Crystal	Space group	Case	Method	Result	lab value
orthorhombic AlHg₂CuTe₄	No. 31	under uniaxial strain of -3% in the [100] direction	EV93	median of the optical transition energies 3.413 eV	-
orthorhombic Ti₂I₅Br	No. 38	(001) biaxial strain, ε = +2%	HSE06+D3	cell volume per atom 37.5 Å^3/atom	-
CaLaMg4Cu4	P-1	on the lattice of CaScMg4Cu4	DFT-r2SCAN	calculated band gap 0.00 eV	-
rhombohedral AlScO₃	No. 148	-	MACE-MPA-0 (machine-learned potential)	modulus of rigidity (Hill average) 96.32 GPa; VRH-averaged elastic modulus E 239.6 GPa; elastic constant C11 366.4 GPa; elastic constant C12 155.2 GPa; elastic constant C13 59.88 GPa; elastic constant C33 209.9 GPa	AlScO3 (perovskite, Pnma): shear modulus 140 GPa (isotropic aggregate)